DFT results

crystal; space group; theory; result
calcium dihydrogen diphosphate (CaH2P2O7); C2/c; r2SCAN; "hole effective mass along b 3.3 m_0; effective hole mass along a direction 2° from the a axis 4.4 m_0"
CuSrSbTe3; P21/m; r²SCAN+rVV10; "hole effective mass along b 0.28 m_0; hole effective mass m_h* at 10° from the (001) normal 22 m_0; effective hole mass along a direction 10° from the a axis 35 m_0"
Rb2MgNpS4; P2/m; r²SCAN+rVV10; "effective hole mass along a direction 5° from the a axis 2.0 m_0; hole effective mass along b 2.5 m_0; hole effective mass m_h* at 5° from the (001) normal 8.1 m_0"
europium thiosilicate (Eu2SiS4); P21/m; r2SCAN; hole effective mass along b 26 m_0
AgKGeF6; P312; r2SCAN; ab-plane hole mass 31 m_0
NaBiS2; R-3m; r2SCAN; "ab-plane hole mass 0.97 m_0; c-axis hole effective mass 2.0 m_0"
NH4NO3-II; -; r²SCAN+rVV10; "ab-plane hole mass 34 m_0; c-axis hole effective mass 2.4 m_0"
C12H10N2S6; P-1; r²SCAN+rVV10; "effective hole mass along a direction 2° from the a axis 3.1 m_0; hole effective mass at 12° from the normal to the ac plane 5.0 m_0; hole effective mass m_h* at 2° from the (001) normal 21 m_0"